| compound | symmetry | case | functional | result |
|---|---|---|---|---|
| Bi5Rh2O12 | C2/m | (10-1) surface | r²SCAN | electron work function 4.8 eV |
| ordered BeSn0.5Ge0.5As2 | I-4 | temperature: 900, carriers: electrons, doping: 19 | AMSET, without screening, in r²SCAN with spin-orbit coupling | Seebeck coefficient calculated with AMSET at 900 K and an electron concentration of 10¹⁹ cm⁻³ -437 μV/K |